First-principles data

- Al3GaO6 (R3, No. 146), neutral Al monovacancy (V_Al) (site 3 of 3), vs. pure elements, 40 atoms/cell: DFT (PBE) (remark: doubtful: it includes the strain energy of another functional's geometry) defect formation enthalpy ΔHf 11.7 eV
- ScInAl2O6 (R3), neutral In vacancy, 40-atom cell, from the pure elements: DFT (PBE) (remark: doubtful: it includes the strain energy of another functional's geometry) defect formation enthalpy ΔHf 7.5 eV
- niobium diselenide (NbSe2) (P63/mmc, No. 194), neutral Se monovacancy (V_Se), in the niobium-rich limit, using a cell of 24 atoms: PBE+D3(BJ) defect formation enthalpy ΔHf 1.3 eV
- Nb4CN3 (P-3m1, No. 164), neutral C monovacancy (V_C), vs. pure elements, 32 atoms/cell: PET-OMat-S (machine-learned potential) defect formation enthalpy ΔHf 1.0 eV
- Ti3LiSe6 (P-3m1, No. 164), neutral Ti monovacancy (V_Ti) (site 1 of 2), vs. pure elements, 30 atoms/cell: PBE+D3(BJ) defect formation enthalpy ΔHf 4.6 eV
- BaTiO3 (Amm2), neutral H interstitial, 30-atom cell, from the pure elements: DFT (PBE) (remark: doubtful: it includes the strain energy of another functional's geometry) defect formation enthalpy ΔHf 1.2 eV
- ZrHf2C3 (P-3m1, No. 164), neutral interstitial C (C_i), vs. pure elements, 24 atoms/cell: DFT (PBEsol) defect formation enthalpy ΔHf 4.0 eV
- GaAg2Li (Fm-3m, No. 225), neutral Li antisite on the Ga site (Li_Ga), vs. pure elements, 32 atoms/cell: DFT (PBEsol) defect formation enthalpy ΔHf 0.2 eV
- CaSrC2O6 (Pmc21, No. 26), neutral O monovacancy (V_O) (site 1 of 4), vs. pure elements, 40 atoms/cell: MACE-MPA-0 (machine-learned potential) defect formation enthalpy ΔHf 5.1 eV
- chromium silicon telluride (CrSiTe3) (R-3, No. 148), neutral interstitial Si (Si_i), vs. pure elements, 30 atoms/cell: rev-vdW-DF2 defect formation enthalpy ΔHf 2.2 eV
- AgScCs2Cl6 (Fm-3m, No. 225), neutral Ag antisite on the Cs site (Ag_Cs), vs. pure elements, 30 atoms/cell: AM05 (remark: doubtful: it includes the strain energy of another functional's geometry) defect formation enthalpy ΔHf 4.6 eV
- Al6NbTa (C2/m, No. 12), neutral Al monovacancy (V_Al) (next to 8 Al, 2 Nb and 2 Ta), vs. pure elements, 24 atoms/cell: DFT (PBE) (remark: doubtful: it includes the strain energy of another functional's geometry) defect formation enthalpy ΔHf 2.1 eV
- Mo3WS6Se2 (P-6m2, No. 187), neutral W antisite on the Mo site (W_Mo) (site 1 of 2), vs. pure elements, 36 atoms/cell: MACE-MPA-0+D3(BJ) (machine-learned potential) defect formation enthalpy ΔHf 0.1 eV
- SnPbTe2 (P4/nmm), neutral Pb-on-Te antisite (next to 5 Pb and 1 Sn), 32-atom cell, from the pure elements: DFT (PBEsol) defect formation enthalpy ΔHf 1.9 eV
- Zn2HgSeTe2 (P3m1, No. 156), neutral Hg antisite on the Te site (Hg_Te) (next to 4 Zn), vs. pure elements, 24 atoms/cell: MACE-MPA-0+D3(BJ) (machine-learned potential) defect formation enthalpy ΔHf 2.3 eV
- Cu2GaAlS4 (I-4), neutral Cu-on-Ga antisite, 32-atom cell, from the pure elements: DFT (PBE) defect formation enthalpy ΔHf 1.5 eV
- Mn2Co4GaSi (R-3m), neutral Mn vacancy, 32-atom cell, from the pure elements: DFT (PBEsol) defect formation enthalpy ΔHf 2.0 eV
- HfSe2, neutral Hf vacancy in a sheet, 36-atom cell, Hf-rich: MACE-MPA-0 (machine-learned potential) defect formation enthalpy ΔHf 6.0 eV
- NiPtFeMn (P4mm, No. 99), neutral Ni monovacancy (V_Ni), vs. pure elements, 32 atoms/cell: DFT (PBEsol) defect formation enthalpy ΔHf 1.9 eV
- WTaS3Se (P3m1, No. 156), neutral W monovacancy (V_W), vs. pure elements, 24 atoms/cell: PBE+D3(BJ) defect formation enthalpy ΔHf 5.2 eV
- TiNiNa2O4 (P2/m, No. 10), neutral Na monovacancy (V_Na) (site 1 of 2), vs. pure elements, 32 atoms/cell: DFT (PBE) (remark: doubtful: the cell's symmetry or starting geometry may have kept it from a lower structure) defect formation enthalpy ΔHf 2.0 eV
- HfGe5N8 (I-4), neutral N vacancy (next to 2 Ge and 1 Hf), 28-atom cell, from the pure elements: r2SCAN meta-GGA (remark: doubtful: it includes the strain energy of another functional's geometry) defect formation enthalpy ΔHf 1.7 eV
- SiGe5N8 (Pm, No. 6), neutral N monovacancy (V_N) (site 2 of 8), vs. pure elements, 28 atoms/cell: PBE+D3(BJ) (remark: doubtful: it includes the strain energy of another functional's geometry) defect formation enthalpy ΔHf 2.5 eV
- Pt2SnSe6 (R-3, No. 148), neutral Sn antisite on the Se site (Sn_Se), vs. pure elements, 36 atoms/cell: optB88-vdW (remark: doubtful: it includes the strain energy of another functional's geometry) defect formation enthalpy ΔHf 0.8 eV
- GaInSc3N5 (Cm, No. 8), neutral N monovacancy (V_N) (next to 1 Ga and 5 Sc), vs. pure elements, 30 atoms/cell: DFT (PBEsol) defect formation enthalpy ΔHf 3.5 eV
- Al2Ga2PSb3 (P-4m2, No. 115), neutral Sb monovacancy (V_Sb) (next to 2 Al and 2 Ga), vs. pure elements, 32 atoms/cell: MACE-MPA-0 (machine-learned potential) defect formation enthalpy ΔHf 2.7 eV
- TiNbSi4 (Amm2), neutral Ti vacancy, 30-atom cell, from the pure elements: PET-OMAD-S (machine-learned potential) defect formation enthalpy ΔHf 2.6 eV
- WTi7C4 (R3m, No. 160), neutral C monovacancy (V_C) (next to 5 Ti and 1 W), vs. pure elements, 24 atoms/cell: DFT (PBEsol) defect formation enthalpy ΔHf 2.8 eV
- Zn2MgS3 (Cm, No. 8), neutral S monovacancy (V_S) (site 1 of 6), vs. pure elements, 36 atoms/cell: DFT (PBE) defect formation enthalpy ΔHf 3.8 eV
- beta-gallium nitride, neutral interstitial N (N_i), in the gallium-rich limit, using a cell of 32 atoms: DFT (PBEsol) (remark: doubtful) defect formation enthalpy ΔHf 6.0 eV
- Hf3SrBa2O9 (P2/m, No. 10), neutral O monovacancy (V_O) (site 3 of 4), vs. pure elements, 30 atoms/cell: DFT (PBE) (remark: doubtful: it includes the strain energy of another functional's geometry) defect formation enthalpy ΔHf 6.7 eV
- GaIn3Se4 (P3m1, No. 156), neutral In antisite on the Ga site (In_Ga) (site 2 of 2), vs. pure elements, 48 atoms/cell: PET-OMat-S+D3(BJ) (machine-learned potential) defect formation enthalpy ΔHf 0.0 eV